formula & space group & system & method & volume [Å³ per atom] \\
\hline
Co3Cu3Al2 & Amm2 & -0.75% (001) biaxial strain & PBEsol & 11.2 \\